First-principles data

## C$_2$H$_7$N$_3$O$_2$ [P$\bar{1}$, no. 2]
HSE06+BSE results
binding energy E$_b$ of the lowest-energy direct exciton: 3.261 eV
optical gap (lowest bright exciton): 4.340 eV

## ZnAs$_2$F$_{12}$ [P$\bar{1}$, no. 2], external pressure of 1.5 GPa
HSE06+BSE results
binding energy E$_b$ of the lowest-energy direct exciton: 2.521 eV
optical gap (lowest bright exciton): 5.279 eV
refractive index at 589 nm including excitonic effects: 1.566

## Sc$_2$GaF$_9$ [P$\bar{3}$m1, no. 164]
HSE06+BSE results
binding energy E$_b$ of the lowest-energy direct exciton: 2.680 eV
optical gap (lowest bright exciton): 6.484 eV
refractive index at 589 nm including excitonic effects: 1.511

## SrZrTeO$_6$ [P312, no. 149]
HSE06+BSE results
binding energy E$_b$ of the lowest-energy direct exciton: 0.770 eV
optical reflectivity at a wavelength of 589 nm: 10.89 %
index of refraction at 589 nm: 1.985